DFT results

* monoclinic hafnium dioxide in P2$_1$/c, Mg$_\text{Hf}$-S$_\text{O}$ complex, charge -1, spin 1/2, on the O site with 3 Hf at a mean 2.08 Å, about C1 symmetry, nucleus: Hf with 6 O at 2.09 to 2.22 Å and 1 S at 2.47 Å, 2.47 Å from the atom with the most spin: HSE06 (remark: this charge is never the stable one; the isotropic part lacks core polarization) isotropic ¹⁷⁷Hf hyperfine coupling a -14.6 MHz, axial ¹⁷⁷Hf hyperfine coupling b (A∥ = a + 2b) -0.59 MHz